Crystal, Space group, System, Method, Result
silver orthovanadate (Ag3VO4), No. 15, "(001) biaxial strain, ε = +3%", PBE0, calculated band gap 2.85 eV
Sr2BiTaO6, No. 87, -, GGA-PBEsol, volume 14.7 Å³/atom
PtNi3Si4, Pmc21, -, r²SCAN, density of states within about 0.4 eV of the Fermi level 0.264 states/eV per atom
HgZnTe2, No. 115, -, GGA-PBEsol, volume 31.1 Å³/atom